With scalar-relativistic CCSD(T), we obtain for an isolated pair of neutral Sr and Ag atoms (lowest electronic state found, relative to the separate atoms) (remark: not checked against measurements) an interaction energy (1.6 Å apart) of 16.20 eV, an interaction energy (1.8 Å apart) of 7.155 eV, an interaction energy (2 Å apart) of 2.921 eV, an interaction energy (2.2 Å apart) of 0.798 eV, an interaction energy (2.4 Å apart) of -0.307 eV and an interaction energy (2.6 Å apart) of -0.860 eV.

With ωB97M-V//ωB97X-D3(BJ), we obtain for the gas-phase dissociative ionization e⁻ + Zn(OH)(iPr-amd) → Zn(iPr-amd)⁺ + OH + 2 e⁻ (iPr-amd: N,N'-diisopropylacetamidinato) (remark: not checked against measurements) a thermochemical threshold energy at 0 K of 10.64 eV.

With PBEsol, we obtain for Ge hopping between interstitial positions in magnesia (path: the lowest for long-range travel, charge +2) (remark: not checked against measurements) a migration barrier of 1.55 eV, a migration volume (positive if pressure raises the barrier) of 3.7 Å³, a slope of the migration barrier with tensile biaxial strain in the (001) plane (minimum over orientations) of -249 meV/%, a slope of the migration barrier with tensile biaxial strain in the (001) plane (maximum over orientations) of 49 meV/%, a slope of the migration barrier with tensile strain under uniaxial stress along [110] (minimum over orientations) of -154 meV/% and a slope of the migration barrier with tensile strain under uniaxial stress along [110] (maximum over orientations) of 23 meV/%.

With LAK + defect scattering theory, we obtain for a substitutional Ge impurity (Ge_Au) in gold (space group Fm-3m) a residual resistivity in the dilute limit of 5.91 μΩ cm per at.%.

Calculations on a Ta atom occupying a C lattice site (Ta_C) in 3C-silicon carbide (space group F-43m) (charge +1, Ta relaxed off the site, no free-carrier scattering, 1e20 defects/cm³) with HSE06 (partly with r²SCAN force constants) + T-matrix and Boltzmann transport (remark: the same calculation in r2SCAN missed its lab check on dopants that give free carriers; the defect's scattering is probably a little low; may not be converged in the phonon mesh; from a small supercell, whose images affect the defect strongly) yield a lattice thermal conductivity at 300 K (free paths limited by boundaries to 20 nm) of 25.8 W/(m K), a lattice thermal conductivity at 300 K (free paths limited by boundaries to 100 nm) of 47.7 W/(m K) and a lattice thermal conductivity at 300 K (free paths limited by boundaries to 1000 nm) of 66.5 W/(m K).

With rev-vdW-DF2, we obtain for a 2-atom Ni cluster on bare β-Si3N4(0001) (lowest form found, unreacted with the surface) (remark: the same calculation in r2SCAN+rVV10 missed its lab check; the program warned about an electronic state; the surface is metastable, as it has a lower form) a binding energy per atom against free atoms (positive if bound) of 4.57 eV.

With r²SCAN+rVV10, we obtain for zinc blende Al0.67Sc0.33N doped with 4.17% Gd on the cation sites (stress-free, one quasi-random Al30Sc16Gd2N48 cell) an effective coordination number of N of 3.8 and a mean bond length of N of 1.961 Å.

Calculations on a C atom (in C9H17HfN2O3; bonded to H and 2 C; C-C 1.34 to 1.48 Å) of the adsorbed product of the step O-Hf(C5H5)(NMe2)2* + O3 → O-Hf(NMe2)2(C5H5O3)* (earlier: HfCp(NMe2)3 binds at O-H and loses NMe2 as HNMe2) on α-cristobalite SiO2(101) with 4.9 single silanols per nm² (coverage 0.61 per nm²) with HSE06 ΔSCF on r²SCAN+rVV10 geometries (remark: not checked against measurements; the product may have lower forms) yield a core-level C 1s binding-energy shift (relative to C bonded to H, 2 C and Hf in gaseous HfCp(NMe2)3) of 0.14 eV.

Calculations on yttrium-doped Al0.75Sc0.25N, hexagonal BN-like polymorph with planarity enforced, 12.5% cation-site doping (stress-free, one quasi-random Al30Sc12Y6N48 cell) with LDA (remark: not checked against measurements) yield an energy relative to the wurtzite phase of 71.3 meV per formula unit.

Calculations on Pca2₁ Hf0.5Zr0.5O2 with 6.25% Ga on cation sites, compensated by vacancies on 1.56% of O sites ((001) film at +2% biaxial strain, one quasi-random Hf15Zr15Ga2O63 cell, uniform polarization reversal with oxygen crossing the cation planes, through Pbcm) with HSE06 on r²SCAN+rVV10 geometries yield a calculated band gap (at the transition state) of 4.67 eV.

With a mean-field microkinetic model on r²SCAN+rVV10//rev-vdW-DF2 (worse than guessing on published processes), we obtain for thermal ALD of PtSi on Si-terminated PtSi(011) (axes b < a < c) from PtF6, then SiH4, then H2 (doses: 10 Pa for 2 s then 100 Pa for 10 s then 100 Pa for 10 s, with 5 s purges) (remark: this model missed its lab check; some by-products' volatility is assumed; saturation is unsure, as dense layers rebuild the surface; no growth of PtSi; that may be false, as this functional puts deposition too far uphill; not yet steady) a net Pt growth per cycle (100 °C) of 0.00 atoms/nm² and a net Si growth per cycle (100 °C) of 0.00 atoms/nm².

Calculations on ZrO2 + 6.25 at.% B (cation basis), orthorhombic Pbca, antipolar, with 1.56% of O sites empty to balance the dopant charge (stress-free, one quasi-random Zr30B2O63 cell) with r2SCAN (remark: not checked against measurements) yield an energy relative to the polar Pca21 phase of -4.1 meV per formula unit.